Simulation summary

Rb2NpO2F4 (space group C2/m) by DFT-HSE06 -> calculated band gap Eg 4.21 eV
CsBaCuBr4 (space group P21/m) by r2SCAN+rVV10 -> conduction-band effective mass along b 0.35 mₑ, electron effective mass at 9° from the c axis 0.39 mₑ, electron effective mass at 9° from the normal to the bc plane 0.51 mₑ